DFT results

## Zr2RuSi2 (Immm)
PBEsol results
formation energy per atom: -0.97 eV/atom

## CuF3 (C2/m), -1.6% biaxial strain in the (001) plane
rVV10 results
maximum site-projected spin moment: 1.101 μB
E_strain: 2.598 meV atom⁻¹
direction-averaged in-plane stress σip (positive for tension): -2.105 GPa

## CuPt-ordered InAlP2 (R3m), -3% biaxial strain in the (0001) plane, other dimensions held
PET-OMat-S+D3(BJ) (machine-learned potential) results
E_strain: 23.98 meV atom⁻¹
direction-averaged in-plane stress σip (positive for tension): -6.030 GPa

## rock-salt YSe (Fm-3m)
PBEsol results
DOS within ~0.4 eV of EF: 0.445 states/eV per atom
highest Gamma-point phonon wavenumber of the calculated cell: 213.4 cm⁻¹

## Ag2SiSe3 (Imm2)
HSE12+SOC results
computed Eg (direct): 0.944 eV

## TaWSSe3 (P3m1)
optB88-vdW results
formation energy per atom: -0.80 eV/atom

## LuRhH6 (R-3m)
PBEsol results
remark: without LO-TO splitting
ω_max(Γ): 2016 cm⁻¹

## CdHg4S4Se (R3m)
r2SCAN results
density: 7.006 g/cc
mean nearest-neighbour distance: 2.572 angstrom
lattice parameter a: 4.224 angstrom
lattice parameter c: 51.64 angstrom
mean distance between the mercury site and the 4 closest atoms: 2.581 angstrom

## CaMgAu2 (P4/mmm)
PBEsol results
cell volume per atom: 20.1 Å^3/atom

## MgBe2ZnS4 (P-42m), (001)-plane biaxial strain: +2%, cell clamped out of plane
PBEsol results
computed Eg (direct): 3.105 eV

## MgTiIrZn (F-43m)
BLYP results
DOS within ~0.2 eV of EF: 0.780 states/eV per atom
mean Fermi velocity ⟨vF⟩: 3.174 10⁵ m/s

## PbZnSSe (P63mc)
r2SCAN results
formation energy per atom: -0.63 eV/atom